Computed values

Task: estimate the r2SCAN result for Co₅Ti [Cmmm, orthorhombic] (remark: doubtful).
Answer: mean atomic volume 11 Å^3/atom

Task: estimate the PBEsol+D3(BJ) result for CsRbZnTe [F-43m].
Answer: mean atomic volume 37 Å^3/atom

Task: estimate the HSE12s+SOC result for Al₅As₃Se₃ [Pmm2, orthorhombic].
Answer: mean atomic volume 24 Å^3/atom

Q: What does PBEsol give for MoSi [P2₁3, cubic]?
A: The mean atomic volume is 14 Å^3/atom.